DFT results

Q: What does transition-state theory on rev-vdW-DF2//r2SCAN+rVV10 give for the etch step (*NH)SiF2(CH3) + HF(g) + H2O(g) → *NH2 + H2O(g) + SiF3(CH3)(g) (HF breaking the last Si-N back bond, with H2O as the proton's relay) on α-cristobalite SiO2(101) with 4.9 single silanols per nm² (1.63 nm² cell) (remark: r2SCAN+rVV10 missed its lab check on barriers; the products lie above the transition state)?
A: The base-10 logarithm of the first-order rate constant in s⁻¹ for reaction of the adsorbed reactant at 25 °C is 1.5, the base-10 logarithm of the first-order rate constant in s⁻¹ for reaction of the adsorbed reactant at 250 °C is 5.8 and the base-10 logarithm of the first-order rate constant in s⁻¹ for reaction of the adsorbed reactant at 600 °C is 8.0.